DFT results

## Al$_{5}$NPAs$_{3}$ [#44]
GFN1-xTB (tight binding) results
lowest optical phonon frequency at Γ (imaginary shown as negative): 40.52 1/cm

## TiSnS2Se2 [Cm], -1.6% uniaxial strain along [010]
HSE06+D3(BJ) results
density of states within about 0.2 eV of the Fermi energy: 0.113 states/eV per atom
E(ε) − E(0): 2.134 meV atom⁻¹
axial stress under uniaxial loading (tensile positive): -1.841 GPa

## Ti$_{4}$Pt$_{5}$Al [#123]
DFT (PBEsol) results
mass density: 13.42 g/cm^3
mean nearest-neighbour distance: 2.716 Å
a-axis lattice constant: 2.792 Å
unit-cell parameter c: 18.95 Å
mean distance between the platinum site and the 8 closest atoms: 2.737 Å

## ordered Mg$_{0.5}$Cd$_{0.5}$S$_{0.75}$Se$_{0.25}$ [#160], in the unit cell of Mg$_{2}$Zn$_{2}$S$_{3}$Se
DFT (PBEsol) results
computed smallest direct gap: 1.882 eV

## ordered InTe$_{0.25}$S$_{0.75}$ [#12], Cm site ordering, fraction of unlike pairs = 0%
B3LYP results
computed E$_{g}$: 1.78 eV

## t-Te
DFT (r2SCAN) results
lowest optical phonon frequency at Γ (imaginary shown as negative): 81.79 1/cm

## Sc$_{2}$Ge$_{2}$O$_{7}$ [#15], in the unit cell of Al$_{2}$Ge$_{2}$O$_{7}$
DFT-LDA results
computed E$_{g}$: 3.84 eV

## CoPd$_{2}$Zn [#99], ε$_{biax}$ = +0.75% in the (001) plane
DFT (PBEsol) results
magnetic moment: 0.45 μB/atom

## W$_{2}$ZrS$_{2}$Se$_{4}$ [#156]
GFN1-xTB (tight binding) results
remark: doubtful: it relaxed to a cell whose proportions differ from the given one's by over 8%; without LO-TO splitting
top zone-centre optical mode: 403 1/cm

## CeReIn$_{5}$ [#123]
TM results
volume per atom: 23.4 Å³/atom

## RuIr$_{6}$Ni [#123]
PBEsol+SOC results
density of states within about 0.2 eV of the Fermi energy: 1.040 states/eV per atom

## MnFe$_{3}$Ni$_{12}$ [#123]
PET-OMat-S (machine-learned potential) results
ΔE$_{f}$: -0.10 eV atom⁻¹

## Al$_{3}$NiPt [#156]
DFT (r2SCAN) results
volume per atom: 14.8 Å³/atom

## CeNiSi [#194]
DFT (PBEsol) results
volume per atom: 18.0 Å³/atom

## TiMnS$_{8}$ [#89]
DFT (r2SCAN) results
volume per atom: 17.4 Å³/atom

## RbPbRhF$_{6}$ [#216]
DFT (r2SCAN) results
volume per atom: 14.7 Å³/atom

## ordered Ba$_{5}$N$_{2}$Se$_{0.5}$S$_{1.5}$ [#1]
DFT (r2SCAN) results
volume per atom: 31.1 Å³/atom

## CuSbS$_{2}$ [#160]
DFT-LDA results
conduction-band effective mass: 0.68 m_0

## C$_{8}$H$_{18}$N$_{2}$Se$_{4}$ [#12]
rVV10 results
ΔE$_{f}$: -0.07 eV atom⁻¹

## MoW6 [C2/m], at 12 GPa
SCAN results
computed E$_{g}$: 0.00 eV

## Be$_{2}$SnPbBi$_{4}$ [#82], in the unit cell of Be$_{2}$SnPbSb$_{4}$
DFT (r2SCAN) results
density of states within about 0.2 eV of the Fermi energy: 0.096 states/eV per atom

## C$_{5}$H$_{8}$BrIN$_{2}$OS [#2]
DFT (r2SCAN) results
remark: doubtful: it includes the strain energy of another functional's geometry
ΔE$_{f}$: -0.31 eV atom⁻¹

## TaW$_{5}$Ti [#42]
DFT (PBEsol) results
computed E$_{g}$: 0.00 eV

## Cs2MgZnAg2S4 [C222]
AM05 results
computed smallest direct gap: 2.312 eV

## Ag2MnGeSe4 [I-42m]
DFT (PBEsol) results
magnetic moment: 0.61 μB/atom

## PdCrTe$_{4}$ [#10]
rev-vdW-DF2 results
volume per atom: 25.3 Å³/atom

## ordered Mg$_{0.75}$Cd$_{0.25}$O [#166]
MACE-MPA-0 (machine-learned potential) results
lowest optical phonon frequency at Γ (imaginary shown as negative): 55.73 1/cm

## Ag$_{3}$CuSe$_{2}$ [#155], ε$_{biax}$ = -1% in the (11$\bar{2}$0) plane
DFT (r2SCAN) results
E(ε) − E(0): 1.149 meV atom⁻¹
mean in-plane normal stress in the tension-positive convention: -0.887 GPa

## Ti$_{3}$CoPt$_{2}$Si$_{3}$ [#156]
DFT (r2SCAN) results
density of states within about 0.2 eV of the Fermi energy: 0.527 states/eV per atom

## In$_{2}$Ti$_{2}$O$_{7}$ [#12], ε$_{biax}$ = -2% in the (001) plane
hybrid DFT (HSE06) results
computed smallest direct gap: 4.957 eV
E(ε) − E(0): 8.379 meV atom⁻¹
mean in-plane normal stress in the tension-positive convention: -4.667 GPa

## TlCuSnTe$_{3}$ [#11]
vdW-DF2 results
density of states within about 0.4 eV of the Fermi energy: 0.267 states/eV per atom

## PtCoAl [C2/m]
DFT-LDA results
magnetic moment: 0.32 μB/atom